Calculated properties

crystal  system  theory  remark  result
polar orthorhombic Hf<sub>0.5</sub>Zr<sub>0.5</sub>O<sub>2</sub>(111) thin film (space group Pca2_1) with rhodium (111) top and bottom electrodes shorted together  6 cation planes thick, ordered alloy, fcc Rh strained to fit the film, abrupt single-domain model, polarization counted from cubic fluorite, with 1/2 H added for each outermost cation at its top interface, at the top electrode  PBEsol on r2SCAN+rVV10 geometries  the same calculation in r2SCAN+rVV10 missed its lab check; includes any change in the interface's bonding  Δφ<sub>Bn</sub> on switching P from pointing toward the electrode to pointing away from it 0.00 eV
zero-bias junction of w-Zn<sub>0.67</sub>Mg<sub>0.33</sub>O(0001) with Zr-terminated ZrN(111) on both sides  single-domain film 8 cation planes thick, less abundant cation ordered in zigzag chains, ZrN in the rock-salt structure strained to match the film  PBEsol with a finer k-mesh on r2SCAN+rVV10 geometries  the same calculation in r2SCAN+rVV10 missed its lab check; an interface reacted; carriers spilled into the film in r2SCAN+rVV10, so barriers and fields reflect a pinned band edge, not the interface; includes any change in the interface's bonding  Δφ<sub>Bn</sub> on switching P from pointing toward the electrode to pointing away from it 0.64 eV
a shorted capacitor of wurtzite Al0.86B0.14N (0001) between Rh(111) electrodes  8 cation planes thick, ordered alloy with zigzag chains of the rarer cation, fcc Rh strained to fit the film, abrupt single-domain model  LDA on r2SCAN+rVV10 geometries  the same calculation in r2SCAN+rVV10 missed its lab check; includes any change in the interface's bonding  Δφ<sub>Bn</sub> on switching P from pointing toward the electrode to pointing away from it 0.82 eV
a shorted capacitor of wurtzite Al0.67Sc0.33N (0001) between Pt(111) electrodes  8 cation planes thick, ordered alloy with zigzag chains of the rarer cation, fcc Pt strained to fit the film, abrupt single-domain model, with Mo in place of the metal of the electrode's first plane at its top interface, at the top electrode  r2SCAN+rVV10  this method missed its lab check; an electrode reconstructed; includes any change in the interface's bonding  Δφ<sub>Bn</sub> on switching P from pointing toward the electrode to pointing away from it -0.70 eV; screening length λ<sub>eff</sub> -0.028 Å
shorted capacitor of wurtzite Al0.67Sc0.33N (0001) on Pt(111) and under Nb-ended NbN(111)  8 cation planes thick, ordered alloy with zigzag chains of the rarer cation, fcc Pt and rock-salt NbN strained to fit the film, abrupt single-domain model, at the bottom electrode  r2SCAN+rVV10  this method missed its lab check; the top electrode is strained by up to 5.0%; a band edge is near the Fermi level in r2SCAN+rVV10, so carriers may spill into the film; includes any change in the interface's bonding  Δφ<sub>Bn</sub> on switching P from pointing toward the electrode to pointing away from it -0.65 eV; screening length λ<sub>eff</sub> -0.028 Å
shorted MFM stack of TaN(110)/o-Hf<sub>0.5</sub>Zr<sub>0.5</sub>O<sub>2</sub>(001) (Pca21)/TaN(110)  single-domain ordered-alloy slab with 8 cation planes, rock-salt-structured TaN strained to match it, abrupt contacts, P = 0 for cubic fluorite  r2SCAN+rVV10  this method missed its lab check; includes any change in the interface's bonding  Δφ<sub>Bn</sub> on switching P from pointing toward the electrode to pointing away from it 0.80 eV; screening length λ<sub>eff</sub> 0.079 Å
short-circuited Mo(110)/HfO<sub>2</sub>(001)/Mo(110) capacitor with a polar Pca2_1 film  8 cation planes thick, bcc Mo strained to fit the film, abrupt single-domain model, polarization counted from cubic fluorite, with 1/2 O removed for each outermost cation at its top interface, at the top electrode  LDA on r2SCAN+rVV10 geometries  the same calculation in r2SCAN+rVV10 missed its lab check; includes any change in the interface's bonding  Δφ<sub>Bn</sub> on switching P from pointing toward the electrode to pointing away from it 0.61 eV
wurtzite Al<sub>0.67</sub>Sc<sub>0.33</sub>N(0001) film sandwiched between two Mo(110) electrodes under short-circuit boundary conditions  8 cation planes thick, ordered alloy with zigzag chains of the rarer cation, bcc Mo strained to fit the film, abrupt single-domain model, with Hf in place of all the outermost cations at its top interface, at the bottom electrode  PBEsol with a finer k-mesh on r2SCAN+rVV10 geometries  the same calculation in r2SCAN+rVV10 missed its lab check; includes any change in the interface's bonding  Δφ<sub>Bn</sub> on switching P from pointing toward the electrode to pointing away from it -0.50 eV
shorted metal-ferroelectric-metal structure of Pca2_1 Hf<sub>0.5</sub>Zr<sub>0.5</sub>O<sub>2</sub>(001) with O-terminated IrO<sub>2</sub>(100) as top and bottom electrodes  8 cation planes thick, ordered alloy, rutile IrO2 strained to fit the film, abrupt single-domain model, polarization counted from cubic fluorite, with 1 O added for each outermost cation at its top interface, at the top electrode  spin-polarized r2SCAN+rVV10 on geometries relaxed without spin  the same calculation in r2SCAN+rVV10 missed its lab check; carriers spilled into the film in r2SCAN+rVV10, so barriers and fields reflect a pinned band edge, not the interface; includes any change in the interface's bonding  Δφ<sub>Bn</sub> on switching P from pointing toward the electrode to pointing away from it -1.25 eV
a shorted capacitor of wurtzite AlN (0001) between Ti-ended TiN(111) electrodes  8 cation planes thick, rock-salt TiN strained to fit the film, abrupt single-domain model, with 2/3 N added for each outermost cation at its top interface, at the bottom electrode  RPBE on r2SCAN+rVV10 geometries  the same calculation in r2SCAN+rVV10 missed its lab check; an electrode reconstructed; includes any change in the interface's bonding  Δφ<sub>Bn</sub> on switching P from pointing toward the electrode to pointing away from it -0.36 eV
shorted MFM stack of CoAl(110)/o-ZrO<sub>2</sub>(001) (Pca21)/CoAl(110)  single-domain film of 8 cation layers, sharp interfaces, CoAl (CsCl structure) strained to the film lattice, P relative to cubic fluorite  spin-polarized r2SCAN+rVV10 on geometries relaxed without spin  the same calculation in r2SCAN+rVV10 missed its lab check; the electrode is strained by up to 6.5%; sensitive to spin; includes any change in the interface's bonding  Δφ<sub>Bn</sub> on switching P from pointing toward the electrode to pointing away from it -1.22 eV
short-circuited W(110)/Hf<sub>0.5</sub>Zr<sub>0.5</sub>O<sub>2</sub>(001)/W(110) capacitor with a polar Pca2_1 film  8 cation planes thick, ordered alloy, bcc W strained to fit the film, single domain, polarization counted from cubic fluorite, with Sn in place of all the outermost cations at its top interface, at the top electrode  r2SCAN+rVV10  this method missed its lab check; an interface reacted; includes any change in the interface's bonding  Δφ<sub>Bn</sub> on switching P from pointing toward the electrode to pointing away from it -0.08 eV; screening length λ<sub>eff</sub> -0.006 Å
short-circuited Mo(110)/ZrO<sub>2</sub>(001)/Mo(110) capacitor with a polar Pca2_1 film  8 cation planes thick, bcc Mo strained to fit the film, abrupt single-domain model, polarization counted from cubic fluorite, with 1/2 N added for each outermost cation at its top interface, at the bottom electrode  r2SCAN+rVV10  this method missed its lab check; includes any change in the interface's bonding  Δφ<sub>Bn</sub> on switching P from pointing toward the electrode to pointing away from it -0.08 eV; screening length λ<sub>eff</sub> -0.007 Å
a shorted capacitor of polar (Pca21) Hf0.5Zr0.5O2 (001) between O-ended RuO2(100) electrodes  8 cation planes thick, ordered alloy, rutile RuO2 strained to fit the film, abrupt single-domain model, polarization counted from cubic fluorite, with 1 O removed for each outermost cation at its top interface, at the top electrode  r2SCAN+rVV10  this method missed its lab check; an electrode reconstructed; sensitive to spin; includes any change in the interface's bonding  Δφ<sub>Bn</sub> on switching P from pointing toward the electrode to pointing away from it -0.14 eV; screening length λ<sub>eff</sub> -0.013 Å
short-circuited Mo(110)/Hf<sub>0.5</sub>Zr<sub>0.5</sub>O<sub>2</sub>(001)/Mo(110) capacitor with a polar Pca2_1 film  8 cation planes thick, ordered alloy, bcc Mo strained to fit the film, abrupt single-domain model, polarization counted from cubic fluorite, with 1/2 O removed and 1/2 N added for each outermost cation at its top interface, at the top electrode  TASK on r2SCAN+rVV10 geometries  the same calculation in r2SCAN+rVV10 missed its lab check; includes any change in the interface's bonding  Δφ<sub>Bn</sub> on switching P from pointing toward the electrode to pointing away from it 0.04 eV
zero-bias junction of w-Al<sub>0.67</sub>Sc<sub>0.33</sub>N(0001) with Ti-terminated TiN(111) on both sides  8 cation planes thick, ordered alloy with zigzag chains of the rarer cation, rock-salt TiN strained to fit the film, abrupt single-domain model, with 1/3 N removed and 1/3 O added for each outermost cation at its top interface, at the bottom electrode  PBEsol on r2SCAN+rVV10 geometries  the same calculation in r2SCAN+rVV10 missed its lab check; the electrode is strained by up to 5.6%; a band edge may be pinned at the Fermi level; includes any change in the interface's bonding  Δφ<sub>Bn</sub> on switching P from pointing toward the electrode to pointing away from it -1.06 eV
shorted MFM stack of NbN(110)/o-Hf<sub>0.5</sub>Zr<sub>0.5</sub>O<sub>2</sub>(001) (Pca21)/NbN(110)  single-domain ordered-alloy slab with 8 cation planes, rock-salt-structured NbN strained to match it, abrupt contacts, P = 0 for cubic fluorite  PBEsol on r2SCAN+rVV10 geometries  the same calculation in r2SCAN+rVV10 missed its lab check; includes any change in the interface's bonding  Δφ<sub>Bn</sub> on switching P from pointing toward the electrode to pointing away from it 1.44 eV
a shorted capacitor of polar (Pca21) HfO2 (111) between Ru(0001) electrodes  6 cation planes thick, hcp Ru strained to fit the film, abrupt single-domain model, polarization counted from cubic fluorite, with 1/2 F added for each outermost cation at its top interface, at the bottom electrode  RPBE on r2SCAN+rVV10 geometries  the same calculation in r2SCAN+rVV10 missed its lab check; includes any change in the interface's bonding  Δφ<sub>Bn</sub> on switching P from pointing toward the electrode to pointing away from it -0.16 eV
short-circuited Rh(111)/HfO<sub>2</sub>(001)/Rh(111) capacitor with a polar Pca2_1 film  8 cation layers thick, fcc Rh strained to match the film, abrupt interfaces, single domain, polarization referenced to cubic fluorite  PBEsol on r2SCAN+rVV10 geometries  the same calculation in r2SCAN+rVV10 missed its lab check; the electrode is strained by up to 5.8%; includes any change in the interface's bonding  Δφ<sub>Bn</sub> on switching P from pointing toward the electrode to pointing away from it -0.67 eV
capacitor stack at 0 V (film: wurtzite ZnO (0001), both electrodes: N-terminated WN (0001))  monodomain ferroelectric 8 cation layers thick, NiAs-type WN constrained to its in-plane lattice, abrupt interfaces  PBEsol on r2SCAN+rVV10 geometries  the same calculation in r2SCAN+rVV10 missed its lab check; an electrode reconstructed; a band edge is near the Fermi level in r2SCAN+rVV10, so carriers may spill into the film; includes any change in the interface's bonding  Δφ<sub>Bn</sub> on switching P from pointing toward the electrode to pointing away from it -0.26 eV
a shorted capacitor of polar (Pca21) Hf0.5Zr0.5O2 (111) between Pt(111) electrodes  6 cation planes thick, ordered alloy, fcc Pt strained to fit the film, abrupt single-domain model, polarization counted from cubic fluorite, with W in place of all the outermost cations and 1 O added for each outermost cation at its top interface, at the top electrode  PBEsol on r2SCAN+rVV10 geometries  the same calculation in r2SCAN+rVV10 missed its lab check; an electrode reconstructed; sensitive to spin; includes any change in the interface's bonding  Δφ<sub>Bn</sub> on switching P from pointing toward the electrode to pointing away from it 0.33 eV
short-circuited SrRuO<sub>3</sub>(001)/wurtzite GaN(0001)/SrRuO<sub>3</sub>(001) capacitor with RuO<sub>2</sub>-terminated electrodes  8 cation monolayers thick, cubic perovskite SrRuO<sub>3</sub> strained to fit the film, single domain  r2SCAN+rVV10  this method missed its lab check; an electrode reconstructed; an interface reacted; includes any change in the interface's bonding  Δφ<sub>Bn</sub> on switching P from pointing toward the electrode to pointing away from it 1.23 eV; screening length λ<sub>eff</sub> 0.043 Å
shorted Hf<sub>0.5</sub>Zr<sub>0.5</sub>O<sub>2</sub>-based FeCAP (Pca21 phase, (001) orientation) with CoSi<sub>2</sub>(001) electrodes terminated by silicon  8 cation planes thick, ordered alloy, fluorite-type CoSi2 strained to fit the film, abrupt single-domain model, polarization counted from cubic fluorite, with 1/2 H added for each outermost cation at its top interface, at the bottom electrode  LDA on r2SCAN+rVV10 geometries  the same calculation in r2SCAN+rVV10 missed its lab check; the electrode is strained by up to 5.1%; includes any change in the interface's bonding  Δφ<sub>Bn</sub> on switching P from pointing toward the electrode to pointing away from it -0.08 eV
short-circuited SrIrO<sub>3</sub>(001)/wurtzite GaN(0001)/SrIrO<sub>3</sub>(001) capacitor with IrO<sub>2</sub>-terminated electrodes  8 cation monolayers thick, cubic perovskite SrIrO<sub>3</sub> strained to fit the film, single domain  PBEsol on r2SCAN+rVV10 geometries  the same calculation in r2SCAN+rVV10 missed its lab check; an electrode reconstructed; an interface reacted; sensitive to spin; includes any change in the interface's bonding  Δφ<sub>Bn</sub> on switching P from pointing toward the electrode to pointing away from it 0.17 eV